## Al₈PtCuGd₂Ge₄ (space group C2/m)
HSE results
formation energy from the elements: -0.57 eV per atom

## ZnPd₂Ag (space group P4/mmm), Cmmm symmetry prior to relaxation
RPA@r2SCAN results
formation energy from the elements: -0.36 eV per atom

## PbCdCu₂Te₄ (space group I4̄2m)
AM05 results
formation energy from the elements: -0.03 eV per atom

## Na₂CsCl₃ (space group P3̄m1)
PET-OMAD-S (machine-learned potential) results
formation energy from the elements: -1.85 eV per atom

## HfCuN₂ (space group I4₁/amd)
TM results
remark: doubtful: it includes the strain energy of another functional's geometry
formation energy from the elements: -0.75 eV per atom

## Pb₄CdTe₅ (space group I4/mmm)
LDA results
formation energy from the elements: -0.33 eV per atom

## YLa₅As₆ (space group C2/m)
SevenNet-0 (machine-learned potential) results
formation energy from the elements: -1.56 eV per atom

## Ag₂GeS₃ (space group Cc)
r²SCAN results
formation energy from the elements: -0.30 eV per atom
experiment: Ag2GeS3 (Cmc21): formation enthalpy -198 kJ/mol (298 K, EMF)